Calculated properties

Formula; Symmetry; System; Method; Harmonic frequency ω [cm-1]
wurtzite GaN; P63mc; Si on Ga's site next to interstitial H, charge 0, Cs symmetry, local vibrational mode: the 3rd highest of 11; HSE06 at r²SCAN's lattice; 1347